With r²SCAN, we obtain for Au3AlSn2 (Pm) a V/N of 20.4 A^3/atom. With r²SCAN, we obtain for CaPd2Au4 (I4/mmm, no. 139) a V/N of 18.5 A^3/atom. With r²SCAN, we obtain for TlSr2Cu2AmO7 (Pmm2, no. 25) a V/N of 13.6 A^3/atom. With r²SCAN, we obtain for La2IrSn4 (Amm2) a V/N of 27.2 A^3/atom.